r2SCAN predicts that Ga2Gd in P6/mmm (under uniaxial strain of +3% in the [1-100] direction, other dimensions fixed) has a near-Fermi-level density of states (DOS, window half-width ≈ 0.2 eV) of 0.370 states/eV per atom, an average vF of 6.324 10⁵ m/s, a spin polarisation near the Fermi level of -7.46 %, a maximum local spin moment of 6.875 μ_B, an E_strained − E_unstrained of 10.57 meV/atom and a uniaxial stress (+ tensile, − compressive) of 5.259 GPa. M06-SX predicts that Al5CuSe8 in F-43m (lattice fixed to that of CuCr5Se8) has a calculated energy gap of 2.12 eV.